First-principles data

Within N12, GaPdY<sub>2</sub>(110) (P4/mmm) (4.9 Å film) is found to have a work function of 3.06 eV.
Within r2SCAN meta-GGA, AgPdSr<sub>2</sub>(110) (Fm-3m) (13.2 Å film) is found to have a work function of 2.49 eV.
Within r2SCAN+SOC, half-Heusler MgPdSb(110) (15.5 Å film) is found to have a work function of 4.44 eV.
Within DFT (PBEsol), O<sub>6</sub>TaTi<sub>2</sub>(11-20) (P-31m) (5.0 Å film) is found to have a work function of 4.32 eV.
The (110) surface of Nb5Mo4Co (P4/mmm) (4.5 Å film) was studied in DFT (PBEsol), where its work function equals 4.49 eV.
Within vdW-DF2, Sn substituting for Ga in a sheet of RhGaSe3 (1 in 4) is found to have a work function of 5.10 eV.
Within DFT (PBEsol), a (001)-cut slab of Fe<sub>4</sub>Zn<sub>3</sub> (about 10 Å thick ({100} on the underlying cubic axes), with In for the outermost Zn) is found to have a work function of 4.10 eV.
Ni<sub>4</sub>Pd(101) (I4/mmm) (10.1 Å film) was studied in r2SCAN meta-GGA, where its work function equals 4.38 eV.
Within r2SCAN+SOC, C<sub>2</sub>HfTi<sub>2</sub>(11-20) (R-3m) (6.3 Å film) is found to have a work function of 3.26 eV.
Co<sub>3</sub>Zn(110) (P4/mmm) (8.9 Å film) was studied in DFT (PBEsol), where its work function equals 4.76 eV.
Within DFT-LDA, Ag<sub>5</sub>Mg<sub>4</sub>Zr(110) (P4/mmm) (9.0 Å film) is found to have a work function of 4.17 eV.
Within r2SCAN+SOC, FeB-type GeZr(001) (13.4 Å film) is found to have a work function of 3.73 eV.
A (100)-cut slab of PSiTa (about 8 Å thick (on the ordered crystal's own axes)) was studied in DFT-LDA, where its work function equals 4.92 eV.
Within DFT (PBEsol), the (110) surface of HfTa2Mn3 (P4/mmm) (8.6 Å film) is found to have a work function of 4.66 eV.
Within vdW-DF, the (101) surface of Nb2Ru3Al (P4/mmm) (11.7 Å film) is found to have a work function of 3.33 eV.
A (100) film of CaPdNiP2 (about 8 Å thick) was studied in HISS+SOC, where its work function equals 3.99 eV.
HfPtRuSi<sub>2</sub>(100) (I-4m2) (5.9 Å film) was studied in HSE06 hybrid DFT, where its work function equals 4.70 eV.
Ru<sub>2</sub>Si<sub>4</sub>Zr<sub>3</sub>(010) (C2/m) (6.0 Å film) was studied in DFT (PBEsol), where its work function equals 4.33 eV.
In<sub>2</sub>TaTi(110) (P4/mmm) (4.1 Å film) was studied in r2SCAN meta-GGA, where its work function equals 4.24 eV.
Nb<sub>3</sub>Ni<sub>5</sub>Sb<sub>5</sub>(100) (C2) (9.2 Å film) was studied in HSE06 hybrid DFT, where its work function equals 4.48 eV.
Within HSE06 hybrid DFT, Pt<sub>4</sub>RhV<sub>5</sub>(110) (P4/mmm) (5.7 Å film) is found to have a work function of 4.67 eV.
Within HSE06 hybrid DFT, BaP<sub>2</sub>Pd<sub>8</sub>(001) (C2/m) (15.0 Å film) is found to have a work function of 4.74 eV.
Within DFT (PBEsol), AgAuCuIn(11-20) (P3m1) (4.5 Å film) is found to have a work function of 4.66 eV.
Within SOGGA, the (11-20) surface of YPd2Si (P63/mmc) (10.6 Å film) is found to have a work function of 4.00 eV.
Mg<sub>2</sub>SrZn<sub>2</sub>(100) (I4/mmm) (8.8 Å film) was studied in DFT (PBEsol), where its work function equals 3.36 eV.
IrNiY<sub>2</sub>(110) (Fm-3m) (11.9 Å film) was studied in WC, where its work function equals 3.40 eV.
The (001) surface of NbNiSi (Pnma) (7.0 Å film) was studied in vdW-DF-cx, where its work function equals 3.99 eV.
Ag<sub>3</sub>Pt<sub>2</sub>(10-11) (R-3m) (4.8 Å film) was studied in DFT (PBEsol), where its work function equals 5.09 eV.
Co<sub>3</sub>Si(010) (Cmcm) (3.7 Å film) was studied in r2SCAN+SOC, where its work function equals 4.51 eV.
K<sub>2</sub>Pd<sub>3</sub>Se<sub>4</sub>(110) (Fmmm) (8.2 Å film) was studied in r2SCAN meta-GGA, where its work function equals 4.70 eV.
Within r2SCAN-L, AlIn<sub>2</sub>Ir<sub>2</sub>NiTi<sub>3</sub>(010) (Amm2) (19.0 Å film) is found to have a work function of 4.29 eV.
Within r2SCAN+SOC, Be<sub>2</sub>Hf(11-20) (P6/mmm) (11.3 Å film) is found to have a work function of 4.33 eV.